First-principles data

Crystal; Space group; Case; Theory; Calculated band gap [eV]
ordered Hf₂.₅Ti₀.₅Rh₄In; P2/m; biaxially strained by -1.2% in the (100) plane; GGA-PBEsol; 0.00